Computed values

Calculations on Mo2CSi (space group Pmn21) with PBEsol yield a mean density of states in a window of roughly ±0.2 eV centred on E_F of 0.587 states/eV per atom, a G_H of 120.1 GPa, an E_Hill of 308.0 GPa, a VRH Poisson's ratio of 0.282, a polycrystalline P-wave velocity of 7.202 km/s and a polycrystalline transverse sound velocity of 3.969 km/s. Calculations on Cd5CoLa (space group #123) with r2SCAN (remark: doubtful: the run may have ended in a false, metastable or unconverged electronic or spin state) yield a mean density of states in a window of roughly ±0.2 eV centred on E_F of 0.725 states/eV per atom, a spin polarisation near the Fermi level of -7.66 % and a highest spin magnetic moment among all atomic sites of 1.862 μB. Calculations on Ta2BeCo3 (space group R-3m) with PBEsol yield a mean density of states in a window of roughly ±0.2 eV centred on E_F of 0.942 states/eV per atom, a G_H of 114.0 GPa, an E_Hill of 296.9 GPa, a C11 of 441.9 GPa, a C12 of 165.4 GPa and a C13 of 152.5 GPa. Calculations on InIr2Y2 (space group #71) (-3% biaxial strain in the (100) plane) with MS-PBEl yield a mean density of states in a window of roughly ±0.2 eV centred on E_F of 0.682 states/eV per atom, a total energy per atom referenced to zero strain of 20.74 meV atom⁻¹ and an average in-plane stress (tensile positive) of -5.357 GPa. Calculations on Au2MgMo (space group #123) (on the lattice of MgMoIr2) with WC yield a mean density of states in a window of roughly ±0.2 eV centred on E_F of 0.426 states/eV per atom and a Fermi velocity averaged over the Fermi surface of 5.599 10⁵ m/s. Calculations on Ir2NbRu (space group #123) with TM yield a mean density of states in a window of roughly ±0.2 eV centred on E_F of 0.655 states/eV per atom and a Fermi velocity averaged over the Fermi surface of 5.163 10⁵ m/s. Calculations on AuLaZn (space group #187) with WC yield a mean density of states in a window of roughly ±0.2 eV centred on E_F of 0.675 states/eV per atom and a Fermi velocity averaged over the Fermi surface of 4.580 10⁵ m/s. With r2SCAN, we obtain for HfNbW2N4 (space group P3m1) a mean density of states in a window of roughly ±0.2 eV centred on E_F of 0.455 states/eV per atom. With rVV10, we obtain for CSe2TaTi (space group #156) a mean density of states in a window of roughly ±0.2 eV centred on E_F of 0.411 states/eV per atom, a G_H of 35.38 GPa, an E_Hill of 90.37 GPa, a C11 of 213.3 GPa, a C12 of 58.49 GPa and a C13 of 19.24 GPa. With HSE12s, we obtain for B2LaN2Sb2Y (space group #99) a mean density of states in a window of roughly ±0.2 eV centred on E_F of 0.235 states/eV per atom. Calculations on Ge2Ru (space group #12) (at 5 GPa) with MGGAC (remark: doubtful: the average over energy may be far from the value at the Fermi level itself, and can even change the other way) yield a mean density of states in a window of roughly ±0.2 eV centred on E_F of 0.151 states/eV per atom. With LDA, we obtain for CSi5 (space group #44) (at 1.5 GPa) a mean density of states in a window of roughly ±0.2 eV centred on E_F of 0.084 states/eV per atom. With HISS, we obtain for BaPdGa (space group P-6m2) a mean density of states in a window of roughly ±0.2 eV centred on E_F of 0.671 states/eV per atom and a Fermi velocity averaged over the Fermi surface of 4.927 10⁵ m/s. Calculations on AuB3 (space group #187) (on the lattice of IrB3) with PBEsol yield a mean density of states in a window of roughly ±0.2 eV centred on E_F of 0.057 states/eV per atom, an unscreened plasma energy averaged over polarisation directions of 4.284 eV, an intraband plasma energy for polarisation parallel to the basal plane of 4.071 eV, a Drude plasma energy ħω_p along the c axis of 4.680 eV, a ρ × λ (directional average) of 27.77 10⁻¹⁶ Ω m² and an in-plane ρλ product of 30.77 10⁻¹⁶ Ω m². With PBEsol, we obtain for Cu2HgSiSeTe3 (space group Cm) a mean density of states in a window of roughly ±0.2 eV centred on E_F of 0.033 states/eV per atom, a G_H of 23.34 GPa, an E_Hill of 61.85 GPa, a VRH Poisson's ratio of 0.325, a polycrystalline P-wave velocity of 3.708 km/s and a polycrystalline transverse sound velocity of 1.889 km/s. Calculations on AuAg2Zn (space group I4/mmm) with HSEsol yield a mean density of states in a window of roughly ±0.2 eV centred on E_F of 0.236 states/eV per atom and a Fermi velocity averaged over the Fermi surface of 14.81 10⁵ m/s. Calculations on CClLa2 (space group #166) with PBEsol yield a mean density of states in a window of roughly ±0.2 eV centred on E_F of 0.390 states/eV per atom, a Fermi velocity averaged over the Fermi surface of 4.975 10⁵ m/s, an unscreened plasma energy averaged over polarisation directions of 3.623 eV, an intraband plasma energy for polarisation parallel to the basal plane of 4.204 eV, a Drude plasma energy ħω_p along the c axis of 2.007 eV and a ρ × λ (directional average) of 20.58 10⁻¹⁶ Ω m². Calculations on As2BaCu2 (space group #129) with r2SCAN yield a mean density of states in a window of roughly ±0.2 eV centred on E_F of 0.387 states/eV per atom. With PBEsol, we obtain for Cu3Sn (space group #194) (+3% biaxial strain in the (11-20) plane) a mean density of states in a window of roughly ±0.2 eV centred on E_F of 0.282 states/eV per atom, a total energy per atom referenced to zero strain of 10.45 meV atom⁻¹ and an average in-plane stress (tensile positive) of 4.339 GPa. Calculations on HfMgPdPt (space group #216) with TM yield a mean density of states in a window of roughly ±0.2 eV centred on E_F of 0.537 states/eV per atom and a Fermi velocity averaged over the Fermi surface of 5.973 10⁵ m/s. Calculations on LaPtSi (space group #109) (-1.5% biaxial strain in the (001) plane, other dimensions held) with r²SCAN+SOC yield a mean density of states in a window of roughly ±0.2 eV centred on E_F of 0.570 states/eV per atom, a total energy per atom referenced to zero strain of 7.856 meV atom⁻¹ and an average in-plane stress (tensile positive) of -3.921 GPa. With PBEsol, we obtain for AlCoHfRu (space group #216) a mean density of states in a window of roughly ±0.2 eV centred on E_F of 0.113 states/eV per atom, a G_H of 108.2 GPa, an E_Hill of 275.7 GPa, a C11 of 357.2 GPa, a C12 of 126.8 GPa and a C44 of 103.7 GPa. With HSE12s, we obtain for NiPt3Ta6 (space group #38) (-1.5% biaxial strain in the (100) plane) a mean density of states in a window of roughly ±0.2 eV centred on E_F of 0.607 states/eV per atom, a total energy per atom referenced to zero strain of 10.37 meV atom⁻¹ and an average in-plane stress (tensile positive) of -6.537 GPa. Calculations on In3Ir2Ti3 (space group #189) with vdW-DF-cx yield a mean density of states in a window of roughly ±0.2 eV centred on E_F of 0.441 states/eV per atom.